| formula | case | theory | remark | +1/0 trap level above the In0.5Ga0.5As valence band edge [eV] |
|---|---|---|---|---|
| an O vacancy near the interface of Al2O3 on As-terminated In0.5Ga0.5As(001) | 1.8 Å into the amorphous Al2O3 from interface 1, the upper As-terminated (001) face of In0.5Ga0.5As against Al2O3, at a site bonded to 4 Al | r2SCAN | one site in one model; one charge is only metastable; the carrier is trapped on other atoms nearby; the same calculation in HSE06 missed its lab check | -0.43 |